r²SCAN+rVV10 predicts that RbKThCl6 in P-31c has an electrons per atom (filled shells, Rb 4p) of 6.0, a band centre from the valence band top (filled shells, Rb 4p) of -8.07 eV, an electrons per atom (filled shells, K 3p) of 6.0, a band centre from the valence band top (filled shells, K 3p) of -10.80 eV, an electrons per atom (filled shells, Th 6d) of 2.0 and an electrons per atom (filled shells, Th 5f) of 0.6. r²SCAN+U gives CuMg$_{6}$ZnO$_{8}$ in No. 123 an electrons per atom (filled shells, Cu 3d) of 9.2, a band centre from the valence band top (filled shells, Cu 3d) of -4.70 eV, an electrons per atom (filled shells, Zn 3d) of 9.9, a band centre from the valence band top (filled shells, Zn 3d) of -5.85 eV, an electrons per atom (filled shells, O 2p) of 5.5 and a band centre from the valence band top (filled shells, O 2p) of -4.02 eV.